Computed values

With HSE06 on r2SCAN geometries, we obtain for a Ga atom (neighbours O at 1.85, 1.85, 1.86 and 1.93 Å; nearest metal Ga at 3.02 Å; 2.45 Å from the defect) at interstitial H (charge +1; as a hydroxyl; nearest metals Ga at 2.5 Å, Zn at 2.7 Å, In at 2.9 Å, Ga at 3.0 Å and In at 3.0 Å) in reduced-density amorphous InGaZnO4 (ρ = 5.24 g cm⁻³) (remark: such values missed their lab check; a learned potential made the glass) a quadrupole coupling C_Q of ⁷¹Ga of 21.5 MHz and a field-gradient asymmetry η of 0.46.